First-principles data

Calculations on the reaction O-H* + Hf(NMe2)4 → O-Hf(NMe2)3* + HNMe2 (Hf(NMe2)4 = tetrakis(dimethylamido)hafnium) at a full inhibitor layer of butyltrihydroxysilane (bound by Si(nBu)(OH)3 + H* → SiC4H11O2* + H2O; 2.8 per nm²) on amorphous SiO2 surface bearing 4.1 OH groups per nm² (1.45 nm² supercell) with optB88-vdW//r2SCAN+rVV10 (remark: not checked against measurements; an unconfirmed saddle; one patch of a glass that a learned potential made; the slab has a lower form) yield a transition-state energy (relative to the separated reactants) of -0.70 eV and an activation barrier (from the adsorbed state) of 0.95 eV. With rev-vdW-DF2//r2SCAN+rVV10, we obtain for the reaction [C6H4N3]* + Ru(tmm)(CO)3 → [C6H4N3]Ru(tmm)(CO)2* + CO (Ru(tmm)(CO)3 = tricarbonyl(trimethylenemethane)ruthenium) at a full inhibitor layer of benzotriazole (bound by benzotriazole + NH2* → C6H4N3* + NH3; 3.4 per nm²) on amorphous Si3N4 surface with 4.3 NH2 nm⁻² and 4.3 NH nm⁻² (1.16 nm² supercell) (remark: not checked against measurements; from a constrained structure, not a true saddle; its edge-sharing tetrahedra may be unusually reactive; one patch of a glass that a learned potential made; the slab has a lower form) a transition-state energy (relative to the separated reactants) of 3.62 eV and an activation barrier (from the adsorbed state) of 4.13 eV.